Computed values

compound	space group	case	theory	remark	result
gaseous Ga(SiH3)	-	name: (silyl)gallium	ωB97M-V//ωB97X-D3(BJ)	-	ground-state spin multiplicity 1
aqueous conversion of [Sn(C6H5N3)(H2O)3]²⁺ (distorted seesaw, singlet, ligand bound by 1 ring N, protonated at ring N) to [Sn(C6H5N3)(H2O)2]²⁺ (trigonal pyramidal, singlet, ligand bound by 1 ring N, protonated at ring N)	-	balanced by liquid water; ligand, in any protonation state: benzotriazole	r²SCAN-D4/SMD//B3LYP-D4 with no outer waters	not checked against measurements	standard Gibbs energy change at 25 °C 15.1 kJ/mol
amorphous phase of InGaZnO₄ (270 K/ps quench)	-	Ga atom (with a share of the trapped electrons; neighbours O at 1.87, 1.89 and 1.96 Å; nearest metal In at 2.71 Å; 1.67 Å from the defect) at an O vacancy (charge 0; the missing O was bonded to 1 In and 2 Ga; nearest metals Ga at 1.7 Å, In at 2.0 Å, Ga at 2.1 Å, Ga at 3.0 Å and Zn at 3.3 Å)	HSE06 on r²SCAN geometries	such values missed their lab check; a learned potential made the glass	quadrupole coupling C_Q of ⁷¹Ga 19.2 MHz; field-gradient asymmetry η 0.64
layered hexagonal (held flat) AlN with Cr on 50% of the cation sites	-	stress-free, one quasi-random Al24Cr24N48 cell	HSE06 on r²SCAN+rVV10 geometries	not checked against measurements; an electronic state is unsure	highest filled level relative to the wurtzite phase's (aligned at the anions) -0.58 eV; lowest empty level relative to the wurtzite phase's (aligned at the anions) -0.01 eV
Al(C₂H₇N)H₃ in the solid state (where C₂H₇N has the SMILES string CNC)	-	molecular solid, P21/c, 4 f.u. per primitive cell	PBE0-D4//rev-vdW-DF2	the same calculation in rev-vdW-DF2 missed its lab check on differences between like compounds; melting and decomposition are ignored; this method overstates metal-organics' vapor pressures, on average over tenfold	log10 of the vapor pressure in Pa (25 °C) -0.1; log10 of the vapor pressure in Pa (75 °C) 2.0; log10 of the vapor pressure in Pa (125 °C) 3.6; sublimation temperature at a vapor pressure of 1 Torr 352 K
adsorbate-free Ir(111)	-	surface Ir atom (bonded to 9 Ir, and to O of the adsorbate; 0.1 Å above the adsorbate-free surface's top heavy atom; one of 2 alike) beside the adsorbed product of the step MoO2Cl2 → MoO2Cl* + Cl*, adsorbed at a surface density of 0.98 × 10¹⁴ per cm²	r²SCAN ΔSCF on r²SCAN+rVV10 geometries	its lab check passed, but had no case like this; the product may have lower forms	core-level Ir 4f7/2 binding energy (from the Fermi level, calibrated to one measured line) 60.67 eV; core-level Ir 4f7/2 binding-energy shift (relative to the substrate's own line) -0.14 eV; initial-state part of the Ir 4f7/2 shift (relative to the substrate's own line) -0.15 eV; final-state (screening) part of the Ir 4f7/2 shift (relative to the substrate's own line) 0.01 eV
NiCuSb₂	P-3m1	-	r²SCAN + spin-orbit coupling + Boltzmann transport	the same calculation in r2SCAN missed its lab check	phonon-limited resistivity at 295 K (along a) 8.03 μΩ cm; phonon-limited resistivity at 295 K (along c) 13.9 μΩ cm; phonon-limited resistivity at 295 K (averaged over directions) 9.35 μΩ cm
gas-phase reaction [Li(OEt)]2 → 2 Li(OEt)	-	-	ωB97M(2)//PBE0-D3(BJ)	not checked against measurements	dissociation enthalpy at 298 K 236.8 kJ/mol
Al(CH₂CHCH₂)Cl* dissociation into AlCl* and CH₂CHCH₂* on the Al/Rh-terminated RhAl(110) surface	-	-	harmonic transition-state theory on optB88-vdW//rev-vdW-DF2	the same calculation in rev-vdW-DF2 missed its lab check on barriers	log10 of the forward rate constant in s⁻¹ (200 °C) 8.9; log10 of the forward rate constant in s⁻¹ (300 °C) 9.5; log10 of the forward rate constant in s⁻¹ (400 °C) 9.8; log10 of the backward rate constant in s⁻¹ (300 °C, per site at unit coverages) 7.5
Mn-doped Σ7 (21-30)[0001] symmetric tilt grain boundary of hcp Ru	-	one impurity atom per 0.61 nm²	PBEsol	only its sign in r2SCAN was checked against measurements; the host has moments that may be an artifact	Rice-Wang change in the work of separation per solute atom (negative if embrittling) (solute at its most stable site on either fracture surface) -0.55 eV
amorphous SiO2 with 4.1 OH per nm²	-	reaction MoF6 → MoF5* + F* at a full inhibitor layer of trimethoxy(propyl)silane (bound by Si(nPr)(OMe)3 + H* → SiC5H13O2* + CH4O; 2.8 per nm²), 1.45 nm² cell, gas at 10 Pa	transition-state theory on r²SCAN+rVV10	not checked against measurements; an inhibitor lifts off the surface, over an unknown barrier; an unconfirmed saddle; includes a rearrangement of the surface; one patch of a glass that a learned potential made; the product can fall back, so it assumes a further step that takes 1 s; the slab has a lower form; with estimated vibrations	log10 of the net rate per site in s⁻¹, ignoring competing reactions (250 °C) -12.7; log10 of the net rate per site in s⁻¹, ignoring competing reactions (400 °C) -12.6; log10 of the net rate per site in s⁻¹, ignoring competing reactions (550 °C) -12.5
bare Co(0001)	-	band of the skeletal bend at S bonded to C and three Co (mixed with the Co-S stretch of S bonded to C and three Co; skeletal bend at Co bonded to 9 Co and S; one mode per cell) at the reacting site after the step EtSH → SEt* + H* (EtSH dissociates at a bond to H), 0.8 nm² cell	r²SCAN+rVV10	not checked against measurements; the product may have lower forms	infrared intensity (per cell, field normal to the surface) 0.0 km/mol
fluorinated α-Al2O3(1-102), with 8.2 terminal F and 8.2 bridging F per nm²	-	recoil ejection of AlF from the surface, kick along the outward normal to the group AlF as a whole with ligands that it shared with its neighbours, which has 5 Al-O and 2 F-Al bonds to the surface and whose Al lies 3.19 Å below the highest atom, 1.22 nm² cell at 0 K, one trajectory after a recoil of 21.16 eV	r²SCAN molecular dynamics	-	kinetic energy of the AlF along the normal (at 59.94 fs) 4.13 eV; kinetic energy of the AlF along the normal (at 72.04 fs) 2.97 eV; kinetic energy of the AlF along the normal (at 87.09 fs) 2.47 eV; kinetic energy of the AlF along the normal (at 105.87 fs) 1.47 eV; kinetic energy of the AlF along the normal (at 122.83 fs) 2.03 eV; kinetic energy of the AlF along the normal (at 140.15 fs) 1.14 eV
LiLaBi₂	P4/nmm	DFT-r2SCAN optimised crystal structure	r²SCAN + spin-orbit coupling	without dispersion, so weakly bound layers or chains may lie too far apart	ballistic conductance per area (across the (001) plane) 0.0499 ×10¹⁵ S/m²; ballistic conductance per area (across the (100) plane) 0.204 ×10¹⁵ S/m²; ballistic conductance per area (across the (110) plane) 0.176 ×10¹⁵ S/m²; ballistic conductance per area (across the (101) plane) 0.190 ×10¹⁵ S/m²; ballistic conductance per area (across the (111) plane) 0.170 ×10¹⁵ S/m²
GaAs (gallium(III) arsenide)	-	Gd dopant on a Ga site (Gd_Ga)	HSE06	this charge state isn't settled	distance from the Gd atom to its nearest neighbour, As (charge +2) 2.79 Å; displacement of the Gd atom from the lattice site (charge +2) 1.06 Å; distance from the Gd atom to its nearest neighbour, As (charge 0) 2.67 Å; displacement of the Gd atom from the lattice site (charge 0) 1.16 Å
BH2I adsorbed on Mo(321)	-	-	detailed balance with unit sticking on rev-vdW-DF2	this method missed its lab check on binding energies	log10 of the desorption rate constant in s⁻¹ (200 °C) -18.4; log10 of the desorption rate constant in s⁻¹ (300 °C) -12.3; log10 of the desorption rate constant in s⁻¹ (400 °C) -8.0
amorphous In-Ga oxide (In:Ga = 2:1)	-	Ga atom (bonded to 5 O at 1.84 to 2.00 Å), defect-free, quenched sample 2	r²SCAN with semicore states	such values missed their lab check; a learned potential made the glass	quadrupole coupling C_Q of ⁷¹Ga 10.2 MHz
the gas-phase abstraction AlH(CH3)2 + NH2 → Al(CH3)2 + NH3	-	-	ωB97M-V//ωB97X-D3(BJ)	-	reaction enthalpy at 298 K -83.6 kJ/mol; Gibbs energy of reaction at 100 °C and 1 bar -80.6 kJ/mol; Gibbs energy of reaction at 200 °C and 1 bar -79.6 kJ/mol; Gibbs energy of reaction at 300 °C and 1 bar -78.6 kJ/mol; Gibbs energy of reaction at 400 °C and 1 bar -77.4 kJ/mol
bare (-111) surface of monoclinic ZrO₂	-	surface Zr atom (bonded to 6 O, and to Br of the adsorbate; 1.3 Å below the adsorbate-free surface's top heavy atom) beside reacted HBr (split into Br (on Zr) and H (on O)), adsorbed at a surface density of 0.75 × 10¹⁴ per cm²	r²SCAN on r²SCAN+rVV10 geometries	other products may be lower	Bader charge of Zr (ground state) 2.61 e; Bader charge of Zr (with the core hole, counting its charge) 2.62 e
shorted MIM capacitor with a wurtzite Al₀.₆₇Sc₀.₃₃N(0001) dielectric and Al(111) electrodes	-	8 cation planes thick, ordered alloy with zigzag chains of the rarer cation, fcc Al strained to fit the film, abrupt single-domain model, with 1/3 N added for each outermost cation at its top interface, polarized away from the top interface	RPBE on r²SCAN+rVV10 geometries	not checked against measurements; an electrode reconstructed; an electrode reconstructed in the reference capacitor	shift of the top interface's electron barrier from the stoichiometric interface's -0.12 eV
amorphous oxide with a metal composition of In:Ga:Zn = 2:1:2	-	O atom (bonded to 2 In and 1 Zn; 3.91 Å from the defect) at interstitial H (charge +1; as a hydroxyl; nearest metals In at 2.5 Å, Zn at 2.7 Å, In at 2.8 Å, Ga at 2.9 Å and In at 3.1 Å)	r²SCAN	not checked against measurements; a learned potential made the glass; without the cell's charged background, about 0.2 eV higher per unit of positive charge; with the core hole its sign may differ	initial-state O 1s binding-energy shift (relative to its element's mean in the defect-free film) 0.08 eV; initial-state O 1s binding-energy shift (relative to the same atom without the defect) 0.08 eV
amorphous oxide with a metal composition of In:Ga:Zn = 1:3:2	-	O atom (bonded to 2 In and 1 Zn at 1.89 to 2.18 Å), quenched structure 1, no defects	r²SCAN	such values missed their lab check; a learned potential made the glass	quadrupole coupling C_Q of ¹⁷O -2.12 MHz; field-gradient asymmetry η 0.80
peroxy linkage formed by self-trapped holes (charge state +2) in an amorphous oxide of In and Ga in the atomic ratio 1:2	-	localized within a few Å of an O site at the valence band maximum, originally coordinated by three In at 2.02, 2.08 and 2.12 Å	HSE06	a learned potential made the glass; not checked against measurements, and a related check on crystals missed; a single hole may be bound too weakly; one site in one model	effective correlation energy U -0.97 eV
amorphous form of Ga₂O₃	-	O atom (bonded to 3 Ga; 3.10 Å from the defect) at interstitial H (charge +1; as a hydroxyl; nearest metals Ga at 2.3 Å, Ga at 2.4 Å, Ga at 2.5 Å, Ga at 2.7 Å and Ga at 3.1 Å)	LAK on r²SCAN geometries	such values missed their lab check; a learned potential made the glass	quadrupole coupling C_Q of ¹⁷O 4.59 MHz
wurtzite beryllia	-	C dopant on a Be site (C_Be), q = +2	PBEsol	-	on-site force constant of C (softest direction) 37.1 eV/Å²; on-site force constant of C (intermediate direction) 38.3 eV/Å²; on-site force constant of C (stiffest direction) 38.3 eV/Å²
the aqueous cleavage of the Si-H bond of Si(OH)-H on an edge of a ten-atom cage cut from silicon and capped with H, as on a (100) face (a cluster model of silicon) by HF	-	3 further explicit waters, etchant at 1 mol/L, associative path	LC-ωPBE-D3(BJ)/SMD//B3LYP-D4	this method missed its lab check	Gibbs energy of the reactant complex relative to the separated reactants (25 °C) 15.6 kJ/mol; Gibbs energy of the first transition state relative to the separated reactants (Si-F forms and 2 H transfers, 25 °C) 58.1 kJ/mol; Gibbs energy of the intermediate relative to the separated reactants (adduct, 25 °C) 58.8 kJ/mol; Gibbs energy of the second transition state relative to the separated reactants (Si-H breaks and H transfer, 25 °C) 68.4 kJ/mol; Gibbs energy of the product complex relative to the separated reactants (25 °C) -65.3 kJ/mol
gas-phase reaction Ru(TMM)(CO)₂ + CH₃OH → RuH(CH₃O)(TMM)(CO)₂	-	tmm: trimethylenemethane	ωB97M-V//ωB97X-D3(BJ)	-	Eckart tunneling factor at the highest transition state (100 °C) 1.5; Eckart tunneling factor at the highest transition state (200 °C) 1.3; Eckart tunneling factor at the highest transition state (300 °C) 1.2; Eckart tunneling factor at the highest transition state (400 °C) 1.1
amorphous In-Ga-Zn oxide (In:Ga:Zn = 1:3:6)	-	O atom (neighbours Ga at 1.88 Å (which has 3 O), Zn at 2.04 Å (4 O), Zn at 2.10 Å (4 O), Zn at 2.16 Å (5 O); 3.1 Å from the defect) at an O vacancy (charge +1; the missing O was bonded to 1 Ga and 2 Zn; nearest metals Zn at 1.7 Å, Ga at 1.7 Å, Zn at 2.3 Å, Zn at 2.6 Å and Ga at 3.3 Å)	LAK on r²SCAN geometries	a learned potential made the glass; this form is never the stable one in HSE06	net s spin on the atom (in its PAW sphere) 0.004 electrons; net p spin on the atom (in its PAW sphere) 0.068 electrons
OSG (SiCOH) with one methyl group per three Si atoms (modeled as Si₃₀C₁₀O₅₅H₃₀)	-	reaction Si-O + HF → Si-F + H-O of one molecule with one Si-O bond, for cleavage of one 1.63 Å bond selected for a low transition-state energy, where the attacked Si has 4 O neighbors and the departing O has 2 Si neighbors, with an Si–O–Si angle of 127°	rev-vdW-DF2 on r²SCAN+rVV10 geometries	the same calculation in r2SCAN+rVV10 missed its lab check on reaction energies; the glass is a bond-switching model	reaction energy (from the free gas and the empty glass, negative if favourable) -0.51 eV
amorphous oxide with a metal composition of In:Ga:Zn = 5:1:6	-	O atom (bonded to 1 In and 3 Zn at 1.94 to 2.19 Å), quenched structure 2, no defects	LAK on r²SCAN geometries	such values missed their lab check; a learned potential made the glass	quadrupole coupling C_Q of ¹⁷O -1.42 MHz
gas-phase reaction NbPhF4 → NbF4 + Ph	-	-	a collision-limit estimate on ωB97M-V//PBE0-D3(BJ)	not checked against measurements	log10 of an upper bound on the high-pressure rate constant in s⁻¹ (200 °C) -10.1; log10 of an upper bound on the high-pressure rate constant in s⁻¹ (300 °C) -4.9; log10 of an upper bound on the high-pressure rate constant in s⁻¹ (400 °C) -1.3
CHOH adsorbed on Si-terminated tetragonal MoSi2(112)	-	-	rev-vdW-DF2	the surface itself rearranges	shortest bond from adsorbate C to surface Si 1.94 Å; C-H bond length within the adsorbate 1.10 Å; C-O bond length within the adsorbate 1.39 Å; O-H bond length within the adsorbate 0.98 Å